VFe2Pb3 (Cmmm, No. 65) was studied in PET-OMat-S (machine-learned potential), where its ΘD (elastic) equals 239.2 K. La5YSb6 (C2/m, No. 12) was studied in DFT (PBEsol), where its ΘD (elastic) equals 229.4 K. Within MACE-MPA-0 (machine-learned potential), In3GaAl4Sb8 (Pm) is found to have a ΘD (elastic) of 219.1 K. Sn3Ge5C2 (Imm2) was studied in PET-OMAD-S (machine-learned potential), where its ΘD (elastic) equals 272.9 K. Within DFT (PBEsol), Sr2AsCl (R-3m) is found to have a ΘD (elastic) of 232.4 K. ordered Pt3Ge1.5Si0.5 (Amm2, No. 38) was studied in DFT (PBEsol), where its ΘD (elastic) equals 259.7 K. Within SevenNet-0 (machine-learned potential), Mn2Fe4GeGa (Amm2, No. 38) is found to have a ΘD (elastic) of 321.1 K. Ca2ZnO3 (Cmc2_1, No. 36) was studied in DFT (PBEsol), where its ΘD (elastic) equals 402.6 K. CdHg3S2Se2 (Amm2) was studied in PET-MAD-S 1.6 (machine-learned potential), where its ΘD (elastic) equals 153.7 K. Cs3RbNa2As2 (P3m1, No. 156) was studied in DFT (PBEsol), where its ΘD (elastic) equals 138.8 K. Within r2SCAN meta-GGA, Ba2Sr4N3H3 (C2/m) is found to have a ΘD (elastic) of 270.8 K. SbIn3S6 (P2_1/m, No. 11) was studied in PET-OMAD-S (machine-learned potential), where its ΘD (elastic) equals 226.8 K. Within DFT (PBEsol), MoPtPdNi (P4mm, No. 99) is found to have a ΘD (elastic) of 371.0 K. Within r2SCAN meta-GGA, Sc4AlAs3Se3 (Pmm2, No. 25) is found to have a ΘD (elastic) of 176.0 K. Ti5Ru6As (Immm) was studied in DFT (PBEsol), where its ΘD (elastic) equals 497.1 K. Within PET-MAD-S 1.6 (machine-learned potential), Ca4Ga8SnGe3 (I4/mmm, No. 139) is found to have a ΘD (elastic) of 276.6 K. YPd3Au4 (Immm, No. 71) was studied in DFT (PBEsol), where its ΘD (elastic) equals 220.9 K. Ir2NiCu2Al5 (Amm2, No. 38) was studied in DFT (PBEsol), where its ΘD (elastic) equals 339.8 K. Within DFT (PBEsol), Ti2AlO5 (Cmcm) is found to have a ΘD (elastic) of 685.3 K. CsRbV2N4 (F-43m) was studied in r2SCAN meta-GGA, where its ΘD (elastic) equals 410.7 K. BaMgBiF (P4/nmm, No. 129) was studied in DFT (PBEsol), where its ΘD (elastic) equals 217.0 K. Within DFT (PBEsol), MgCd2ZnO4 (C2/m, No. 12) is found to have a ΘD (elastic) of 439.9 K. Within PET-MAD-S 1.6 (machine-learned potential), V2Al2B (Amm2, No. 38) is found to have a ΘD (elastic) of 562.6 K. Within DFT (PBEsol), Al3AsSb2 (P6_3mc, No. 186) is found to have a ΘD (elastic) of 301.6 K. Within SevenNet-0 (machine-learned potential), Sr2CaTaO6 (C2/m, No. 12) is found to have a ΘD (elastic) of 363.4 K. MoInO4 (Cmmm, No. 65) was studied in DFT (PBEsol), where its ΘD (elastic) equals 516.8 K. Within DFT (PBEsol), ScRuPtSn (I-4m2, No. 119) is found to have a ΘD (elastic) of 352.5 K. Mg2PdAu6 (C2/m, No. 12) was studied in DFT (PBEsol), where its ΘD (elastic) equals 209.7 K. WNi2Co (Ama2, No. 40) was studied in r2SCAN meta-GGA, where its ΘD (elastic) equals 438.9 K. Within MACE-MPA-0 (machine-learned potential), BaZn2Ge2O7 (Cmcm) is found to have a ΘD (elastic) of 313.3 K. Fe2MnGeN (I4/mcm, No. 140) was studied in DFT (PBEsol) (remark: not the ground state), where its ΘD (elastic) equals 554.3 K. Within SevenNet-l3i5 (machine-learned potential), Nb2WCu2Al4 (Cm) is found to have a ΘD (elastic) of 344.5 K.